[DFT (PBEsol)] IrTi3Zr2 (R-3m, #166), Ta_Zr defect, on 1 of 8 sublattice sites: density of states within about 0.4 eV of the Fermi level = 1.076 states/eV per atom
[HSE06 hybrid DFT] Pt5Rh (P4/mmm, #123), Cu_Pt defect (site 3 of 3), on 1 of 45 sublattice sites: density of states within about 0.4 eV of the Fermi level = 1.024 states/eV per atom